HSE predicts that gold indium selenide (AuIn₅Se₈) (F-43m) has a calculated band gap of 0.0 eV.
r²SCAN gives platinum indium antimonide (Pt₅InSb) (P4/mmm) an interband ε2 (3 eV) of 11 and an interband ε2 (5 eV) of 6.2.
r²SCAN gives Sr4Ca3Mg (P4/mmm) an elastic constant (C11) of 26.4 GPa, an elastic constant (C12) of 7.1 GPa, an elastic constant (C13) of 13.7 GPa, an elastic constant (C33) of 18.8 GPa, an elastic constant (C44) of 13.5 GPa and an elastic constant (C66) of 8.2 GPa.
r²SCAN predicts that the 119Sn Mössbauer spectrum of Sc4SnO (C2/c) has an isomer shift against CaSnO3 or SnO2 (Sn) of 1.88 mm/s, a quadrupole splitting (Sn) of -2.01 mm/s, a field gradient Vzz (Sn) of 24.0 ×10²¹ V/m² and a field gradient's asymmetry (Sn) of 0.22.
r²SCAN predicts that Cu₅AgAu₆ intermetallic (Immm) has an elastic constant (C44) of 60.1 GPa, an elastic constant (C55) of 17.9 GPa and an elastic constant (C66) of 60.7 GPa.
r²SCAN gives lanthanum nickel gallium phosphide (La₂Ni₄GaP₃) (P-4m2) a band centre from the Fermi level (filled shells, Ga 4s) of -6.76 eV, an electrons per atom (filled shells, Ga 4p) of 2.2, an electrons per atom (filled shells, P 3p) of 3.8 and a band centre from the Fermi level (filled shells, P 3p) of -4.20 eV.
r²SCAN gives Mg5RhAu2 (Pbam) a mean Bader charge (Mg) of 1.54 e, a mean Bader charge (Rh) of -2.88 e and a mean Bader charge (Au) of -2.42 e.
r²SCAN predicts that LaHfGe (I4/mmm) has an electrons per atom (filled shells, Ge 4s) of 1.3, a band centre from the Fermi level (filled shells, Ge 4s) of -8.37 eV, an electrons per atom (filled shells, Ge 4p) of 3.1 and a band centre from the Fermi level (filled shells, Ge 4p) of -2.18 eV.